We ran DFT (r2SCAN) on the point defect V_Ru^{0} in Tb5Ru19P12 (P-62m) (1a site (0, 0, 0), Ru-rich conditions) and found that its unrelaxed formation energy is 0.37 eV and its change of net moment without 4f moments is 0.0 μB.

When the point defect V_Cu^{0} in SrCuAs (P6_3/mmc) (Cu-rich chemical potentials) is calculated with DFT (r2SCAN), the unrelaxed formation energy is 0.01 eV.